Computed values

Calculations on Al substituting for Mo (site 3 of 3) in a sheet of W2Mo3S2Se8 (1 in 6) with r2SCAN meta-GGA (remark: doubtful) yield a total spin moment per cell of 1 Bohr magnetons. With TM, we obtain for Mo substituting for Ca in Ca2SnO4 (space group Pbam) (1 in 8) (remark: doubtful: the moment doesn't fit the electron count, so bands are partly filled on this k-mesh) a total spin moment per cell of 2.674 Bohr magnetons and a largest single-site spin moment (m_max) of 2.168 Bohr magnetons. Calculations on a S substitutional on O (site 1 of 3) in Ba₅Co₅O₁₄ (space group P3̄m1) (on 1 of 14 sublattice sites) with WC yield a total spin moment per cell of 11 Bohr magnetons and a largest single-site spin moment (m_max) of 2.657 Bohr magnetons. Calculations on a N substitutional on O in Rb₇Au₅O₂ (space group Immm) (on 1 of 4 sublattice sites) with MS-PBEl yield a total spin moment per cell of 1 Bohr magnetons and a largest single-site spin moment (m_max) of 0.491 Bohr magnetons. With TM, we obtain for Ba substituting for Rb in RbCuO (space group I4/mmm) (1 in 12) (remark: doubtful) a total spin moment per cell of 0.252 Bohr magnetons and a largest single-site spin moment (m_max) of 0.005 Bohr magnetons. Calculations on a Fe substitutional on Si in monoclinic Cu₂SiS₃ (on 1 of 6 sublattice sites) with r2SCAN+rVV10 yield a total spin moment per cell of 4 Bohr magnetons and a largest single-site spin moment (m_max) of 3.426 Bohr magnetons. Calculations on V substituting for Cd in Cd2GeAs4 (space group Pnma) (1 in 8) with LDA+U yield a total spin moment per cell of 3.002 Bohr magnetons and a largest single-site spin moment (m_max) of 2.624 Bohr magnetons. Calculations on S substituting for Cl (site 2 of 2) in RbCl (space group R3m) (25% S) with LAK yield a total spin moment per cell of 1 Bohr magnetons. With PBEsol+U+D3(BJ), we obtain for a neutral H interstitial in NaMgCuF₆ (space group P312) (27 atoms per supercell) a total spin moment per cell of 5 Bohr magnetons and a largest single-site spin moment (m_max) of 1.108 Bohr magnetons. With HSE06 hybrid DFT, we obtain for a B substitutional on Zn (site 2 of 4) in Zn₄S₃Se (space group Pmc2₁) (on 1 of 16 sublattice sites) (remark: doubtful) a total spin moment per cell of 0.500 Bohr magnetons and a largest single-site spin moment (m_max) of 0.086 Bohr magnetons. Calculations on a Cd substitutional on In in InGaSe₂ (space group Pmma) (on 1 of 8 sublattice sites) with r2SCAN+D3(BJ) (remark: doubtful: the moment doesn't fit the electron count, so bands are partly filled on this k-mesh) yield a total spin moment per cell of 0.778 Bohr magnetons and a largest single-site spin moment (m_max) of 0.064 Bohr magnetons. With DFT (PBEsol), we obtain for a Be substitutional on Si in gupeiite (Fe₃Si) (on 1 of 8 sublattice sites) (remark: doubtful) a total spin moment per cell of 38.66 Bohr magnetons. With v2-sregTM, we obtain for an In substitutional on Mn in MnS (space group I4̄m2) (on 1 of 16 sublattice sites) a total spin moment per cell of 4.003 Bohr magnetons and a largest single-site spin moment (m_max) of 4.168 Bohr magnetons. With DFT-LDA, we obtain for a Si substitutional on Tl in Cs₂NaTlF₆ (space group Fm3̄m) (on 1 of 4 sublattice sites) (remark: doubtful) a total spin moment per cell of 0.005 Bohr magnetons and a largest single-site spin moment (m_max) of 0.000 Bohr magnetons. Calculations on a H substitutional on O (site 5 of 5) in monoclinic Y₂O₃ (on 1 of 18 sublattice sites) with DFT (PBEsol) yield a total spin moment per cell of 1 Bohr magnetons and a largest single-site spin moment (m_max) of 0.039 Bohr magnetons. Calculations on a Cd substitutional on Al (13-fold site) in Mn₃Al₉Si (space group P6₃/mmc) (on 1 of 18 sublattice sites) with DFT (PBEsol) (remark: doubtful: the moment doesn't fit the electron count, so bands are partly filled on this k-mesh) yield a total spin moment per cell of 4.027 Bohr magnetons and a largest single-site spin moment (m_max) of 1.194 Bohr magnetons.